Computed values

GaS monolayer, free-standing, with one top-side S point vacancy and one Li atom was studied in HSE06+rVV10 on r²SCAN+rVV10 geometries (remark: the same calculation in r2SCAN+rVV10 missed its lab check; a site away from the opening is lower), where its adsorption energy at the most stable site, relative to the isolated atom (positive = bound) equals 2.19 eV and its energy of the lowest-energy site referenced to the adatom on the pristine sheet equals -1.01 eV.
Sb adatom on a free-standing 1T-HfSe2 monolayer containing a single top-layer Se vacancy was studied in HSE06+rVV10 on r²SCAN+rVV10 geometries (remark: the same calculation in r2SCAN+rVV10 missed its lab check; may not be converged), where its adsorption energy at the most stable site, relative to the isolated atom (positive = bound) equals 3.67 eV, its transition-state energy relative to the isolated atom, for passage through the sheet equals 0.37 eV, its energy of the lowest-energy site referenced to the adatom on the pristine sheet equals -3.14 eV and its energy at the through-sheet saddle point with respect to an adatom on the defect-free sheet equals 0.90 eV.
Within rev-vdW-DF2 on r²SCAN+rVV10 geometries, one Rh atom on free-standing graphene with a single C vacancy (remark: the same calculation in r2SCAN+rVV10 missed its lab check) is found to have an adsorption energy at the most stable site, relative to the isolated atom (positive = bound) of 8.40 eV, a transition-state energy relative to the isolated atom, for passage through the sheet of -4.73 eV, an energy of the lowest-energy site referenced to the adatom on the pristine sheet of -6.63 eV and an energy at the through-sheet saddle point with respect to an adatom on the defect-free sheet of -2.96 eV.
one Co atom on free-standing monolayer 1H-WSe2 with one Se vacancy in the upper face was studied in HSE06+rVV10 on r²SCAN+rVV10 geometries (remark: the same calculation in r2SCAN+rVV10 missed its lab check), where its adsorption energy at the most stable site, relative to the isolated atom (positive = bound) equals 3.23 eV, its transition-state energy relative to the isolated atom, for passage through the sheet equals 0.02 eV, its energy of the lowest-energy site referenced to the adatom on the pristine sheet equals -2.43 eV and its energy at the through-sheet saddle point with respect to an adatom on the defect-free sheet equals 0.82 eV.
The substitutional Ti-Ti pair on Cu sites in Cu [Fm-3m] (separated by 3.56 Å, their lattice sites by 3.57 Å, 4 host atoms adjacent to both, 108-site supercell) was studied in r2SCAN meta-GGA (remark: this method missed its lab check on indium's pairs in Cu and Ag; the interaction reaches far, so further shells and periodic images may matter), where its binding energy (positive for attraction) equals 0.077 eV.
Within rev-vdW-DF2 on r²SCAN+rVV10 geometries, one Co atom on free-standing monolayer GaSe with one Se vacancy in the upper face (remark: the same calculation in r2SCAN+rVV10 missed its lab check) is found to have an adsorption energy at the most stable site, relative to the isolated atom (positive = bound) of 5.21 eV, a transition-state energy relative to the isolated atom, for passage through the sheet of -2.59 eV, an energy of the lowest-energy site referenced to the adatom on the pristine sheet of -2.89 eV and an energy at the through-sheet saddle point with respect to an adatom on the defect-free sheet of -0.27 eV.
Sr (single atom) / free-standing pristine 1L GaS was studied in r²SCAN+rVV10 (remark: this method missed its lab check), where its adsorption energy at the most stable site, relative to the isolated atom (positive = bound) equals 1.84 eV, its transition-state energy relative to the isolated atom, for passage through the sheet equals 1.48 eV, its energy relative to bulk Sr at its deepest site equals 0.14 eV and its saddle-point energy for Sr permeation through the sheet, relative to bulk Sr equals 3.46 eV.
Within HSE06+rVV10 on r²SCAN+rVV10 geometries, single Bi atom on free-standing monolayer 1H-MoS2 with a single Mo vacancy (remark: the same calculation in r2SCAN+rVV10 missed its lab check) is found to have an adsorption energy at the most stable site, relative to the isolated atom (positive = bound) of 4.76 eV, a transition-state energy relative to the isolated atom, for passage through the sheet of -2.68 eV, an energy of the lowest-energy site referenced to the adatom on the pristine sheet of -4.39 eV and an energy at the through-sheet saddle point with respect to an adatom on the defect-free sheet of -2.31 eV.
Within RPBE on rev-vdW-DF2 geometries, one Zn atom on free-standing monolayer 1H-TaS2 with two S vacancies, one in each face and as close as they can be (remark: the same calculation in r2SCAN+rVV10 missed its lab check) is found to have an adsorption energy at the most stable site, relative to the isolated atom (positive = bound) of 0.96 eV, a transition-state energy relative to the isolated atom, for passage through the sheet of 0.80 eV, an energy of the lowest-energy site referenced to the adatom on the pristine sheet of -0.70 eV and an energy at the through-sheet saddle point with respect to an adatom on the defect-free sheet of 1.06 eV.
a single Zr atom on freestanding graphene containing a 21.8° tilt grain boundary composed of 5-7 rings was studied in RPBE on r²SCAN+rVV10 geometries (remark: the same calculation in r2SCAN+rVV10 missed its lab check), where its adsorption energy at the most stable site, relative to the isolated atom (positive = bound) equals 2.54 eV, its transition-state energy relative to the isolated atom, for passage through the sheet equals 2.26 eV, its energy of the lowest-energy site referenced to the adatom on the pristine sheet equals -1.15 eV and its energy at the through-sheet saddle point with respect to an adatom on the defect-free sheet equals 3.64 eV.
Y adatom on a free-standing 1T-PtS2 monolayer containing a single top-layer S vacancy was studied in RPBE on r²SCAN+rVV10 geometries (remark: the same calculation in r2SCAN+rVV10 missed its lab check), where its adsorption energy at the most stable site, relative to the isolated atom (positive = bound) equals 5.77 eV, its transition-state energy relative to the isolated atom, for passage through the sheet equals -3.75 eV, its energy of the lowest-energy site referenced to the adatom on the pristine sheet equals -2.00 eV and its energy at the through-sheet saddle point with respect to an adatom on the defect-free sheet equals 0.01 eV.
single Au atom on free-standing monolayer 1H-WSe2 with a V_WSe6 vacancy complex (one W and its six Se neighbours missing) was studied in HSE06+rVV10 on r²SCAN+rVV10 geometries (remark: the same calculation in r2SCAN+rVV10 missed its lab check; the empty opening is metastable), where its adsorption energy at the most stable site, relative to the isolated atom (positive = bound) equals 5.24 eV and its energy of the lowest-energy site referenced to the adatom on the pristine sheet equals -4.44 eV.
In adatom on a free-standing 1T-HfSe2 monolayer containing a single top-layer Se vacancy was studied in r²SCAN+rVV10 (remark: this method missed its lab check), where its adsorption energy at the most stable site, relative to the isolated atom (positive = bound) equals 2.29 eV, its transition-state energy relative to the isolated atom, for passage through the sheet equals 0.72 eV, its energy relative to bulk In at its deepest site equals 0.36 eV, its saddle-point energy for In permeation through the sheet, relative to bulk In equals 3.36 eV, its energy of the lowest-energy site referenced to the adatom on the pristine sheet equals -0.12 eV and its energy at the through-sheet saddle point with respect to an adatom on the defect-free sheet equals 2.89 eV.
Within RPBE on r²SCAN+rVV10 geometries, Cu (single atom) / free-standing pristine 1L GaSe (remark: the same calculation in r2SCAN+rVV10 missed its lab check) is found to have an adsorption energy at the most stable site, relative to the isolated atom (positive = bound) of 0.75 eV and a transition-state energy relative to the isolated atom, for passage through the sheet of 0.09 eV.
Within rev-vdW-DF2 on r²SCAN+rVV10 geometries, single Ru atom on freestanding pristine monolayer MoSe2 in the 1H phase (remark: the same calculation in r2SCAN+rVV10 missed its lab check; a lower state that displaces an atom of the sheet isn't counted) is found to have an adsorption energy at the most stable site, relative to the isolated atom (positive = bound) of 2.80 eV.
one F atom on free-standing monolayer h-BN with a single B vacancy was studied in RPBE-D3(0) on r²SCAN+rVV10 geometries (remark: barely checked against measurements; a lower state that displaces an atom of the sheet isn't counted), where its adsorption energy at the most favorable site (isolated-atom reference, positive if exothermic) equals 2.91 eV, its energy relative to ½ F2 (at its deepest site) equals -1.93 eV and its energy relative to an adatom on the pristine sheet (at its deepest site) equals -1.11 eV.
single Mn atom on freestanding pristine monolayer MoSe2 in the 1H phase was studied in rev-vdW-DF2 on r²SCAN+rVV10 geometries (remark: the same calculation in r2SCAN+rVV10 missed its lab check), where its adsorption energy at the most stable site, relative to the isolated atom (positive = bound) equals 0.62 eV and its transition-state energy relative to the isolated atom, for passage through the sheet equals -0.32 eV.
Within rev-vdW-DF2, single K atom on freestanding pristine monolayer TaS2 in the 1H phase (remark: the same calculation in r2SCAN+rVV10 missed its lab check) is found to have an adsorption energy at the most stable site, relative to the isolated atom (positive = bound) of 3.41 eV, a transition-state energy relative to the isolated atom, for passage through the sheet of 4.62 eV, an energy relative to bulk K at its deepest site of -2.57 eV and a saddle-point energy for K permeation through the sheet, relative to bulk K of 5.45 eV.
Within RPBE on r²SCAN+rVV10 geometries, single Y atom on free-standing monolayer 1H-MoS2 with a V_MoS6 vacancy complex (one Mo and its six S neighbours missing) (remark: the same calculation in r2SCAN+rVV10 missed its lab check; the empty opening is metastable) is found to have an adsorption energy at the most stable site, relative to the isolated atom (positive = bound) of 7.17 eV, a transition-state energy relative to the isolated atom, for passage through the sheet of -6.43 eV, an energy of the lowest-energy site referenced to the adatom on the pristine sheet of -5.37 eV and an energy at the through-sheet saddle point with respect to an adatom on the defect-free sheet of -4.63 eV.
single W atom on S-deficient freestanding monolayer 1H-WS2, one S atom removed from the top surface was studied in rev-vdW-DF2 on r²SCAN+rVV10 geometries (remark: the same calculation in r2SCAN+rVV10 missed its lab check), where its adsorption energy at the most stable site, relative to the isolated atom (positive = bound) equals 4.91 eV, its transition-state energy relative to the isolated atom, for passage through the sheet equals -0.92 eV, its energy of the lowest-energy site referenced to the adatom on the pristine sheet equals -3.28 eV and its energy at the through-sheet saddle point with respect to an adatom on the defect-free sheet equals 0.71 eV.
Within rev-vdW-DF2 on r²SCAN+rVV10 geometries, one V atom on free-standing monolayer 1H-MoS2 with two neighbouring S vacancies in the upper face (remark: the same calculation in r2SCAN+rVV10 missed its lab check) is found to have an adsorption energy at the most stable site, relative to the isolated atom (positive = bound) of 4.61 eV, a transition-state energy relative to the isolated atom, for passage through the sheet of -2.34 eV, an energy of the lowest-energy site referenced to the adatom on the pristine sheet of -1.95 eV and an energy at the through-sheet saddle point with respect to an adatom on the defect-free sheet of 0.31 eV.
Within r²SCAN+rVV10, one Hf atom on free-standing monolayer InSe with one Se vacancy in the upper face (remark: this method missed its lab check; the atom pulls one of the sheet's from its place; a lower state that displaces an atom of the sheet isn't counted) is found to have an adsorption energy at the most stable site, relative to the isolated atom (positive = bound) of 5.57 eV, an energy relative to bulk Hf at its deepest site of 1.11 eV and an energy of the lowest-energy site referenced to the adatom on the pristine sheet of -0.92 eV.
Within rev-vdW-DF2 on r²SCAN+rVV10 geometries, lone aluminum atom on a free-standing one-layer 1T-HfSe2 membrane with two Se vacancies, one in each face and as near each other as possible (remark: the same calculation in r2SCAN+rVV10 missed its lab check; the empty opening is metastable) is found to have an adsorption energy at the most stable site, relative to the isolated atom (positive = bound) of 2.77 eV, a transition-state energy relative to the isolated atom, for passage through the sheet of -2.25 eV, an energy of the lowest-energy site referenced to the adatom on the pristine sheet of -0.39 eV and an energy at the through-sheet saddle point with respect to an adatom on the defect-free sheet of 0.13 eV.
Within rev-vdW-DF2 on r²SCAN+rVV10 geometries, a single Ga atom on freestanding graphene with a four-atom vacancy (one C atom and its three neighbours missing) (remark: the same calculation in r2SCAN+rVV10 missed its lab check) is found to have an adsorption energy at the most stable site, relative to the isolated atom (positive = bound) of 2.48 eV, a transition-state energy relative to the isolated atom, for passage through the sheet of -0.14 eV, an energy of the lowest-energy site referenced to the adatom on the pristine sheet of -1.46 eV and an energy at the through-sheet saddle point with respect to an adatom on the defect-free sheet of 0.87 eV.